## gas-phase reaction TiCp(NMe2)3 + NH3 → Ti(NH2)(NMe2)3 + CpH
PBE0-D3(BJ) results
remark: not checked against measurements; the barrier from the reactants' complex may be much higher
activation enthalpy at 298 K (one step, from separated reactants): 100.0 kJ/mol
activation entropy at 298 K and 1 bar (one step, from separated reactants): -134 J/(mol K)

## α-quartz SiO2, Pd at the Si position, total magnetic moment 1 μB for q = -1 and 0 μB for q = -2, metastable configuration at q = -1
HISS results
remark: a lower state was found; such barriers missed their lab check, and real ones can be far lower
classical capture barrier from the configuration-coordinate curves (electron capture at charge -1): 1.57 eV
Marcus capture barrier (electron capture at charge -1): 0.95 eV

## dimerized Ge(100) (2×1) fully covered by OH/H pairs, one per dimer, with the OH groups in line along one side of the row, surface O atom (bonded to H and Ge, and to Si of the adsorbate; donating an H bond to Cl; level with the adsorbate-free surface's top heavy atom) beside reacted SiMe3Cl (split into C3H9Si (on O) and Cl (with no bond to the surface)), adsorbate coverage of 0.78 per nm²
PBEsol ΔSCF on r2SCAN+rVV10 geometries results
remark: its lab check passed, but had no case like this; other products may be lower
core-level O 1s binding energy (from the vacuum level of the adsorbate-free surface, calibrated to one measured line): 537.08 eV

## gas-phase release of a singly charged bromine cation from MoBr4⁺ to form MoBr3
ωB97M-V//ωB97X-D3(BJ) results
remark: not checked against measurements
dissociation energy at 0 K: 5.72 eV

## Si(110)–H surface, band of the bend of GeH bonded to Ge and two Si (4 modes per cell) at the reacting site before the step H* + H* → H2(g) (at two bonded surface atoms (Ge-H and Ge-H)), computational cell 1.3 nm² in area
rev-vdW-DF2 results
remark: not checked against measurements
infrared intensity (per cell, field normal to the surface): 2.3 km/mol

## 4H-SiC (space group P63mc), P at the Si position complexed with B at the C position, most stable geometry for each charge state
r²SCAN results
remark: not checked against measurements
lowest principal value of the elastic dipole (positive if it expands the crystal) (charge 0): 3.4 eV
middle principal value of the elastic dipole (positive if it expands the crystal) (charge 0): 3.4 eV
highest principal value of the elastic dipole (positive if it expands the crystal) (charge 0): 3.7 eV

## Re3B (space group Cmcm), r2SCAN structure, axes a < c < b
LAK + Boltzmann transport with a constant mean free path results
remark: the same calculation in r2SCAN missed its lab check; so anisotropic that a polycrystal's value can lie far from the mean
apparent carrier density from the size of the mean Hall coefficient at 295 K: 5.08 ×10²² cm⁻³
Hall mobility at 295 K per nm of mean free path: 1.31 cm²/(V s)

## amorphous 1:1:4 indium-gallium-zinc oxide, Ga atom (bonded to 4 O; 3.92 Å from the defect) at an O vacancy (charge 0; the missing O was bonded to 4 Zn; nearest metals Zn at 1.5 Å, Zn at 1.8 Å, Zn at 1.9 Å, Zn at 2.8 Å and Zn at 3.3 Å)
r²SCAN results
remark: such values missed their lab check; a learned potential made the glass
quadrupole coupling C_Q of ⁷¹Ga: -13.1 MHz
field-gradient asymmetry η: 0.82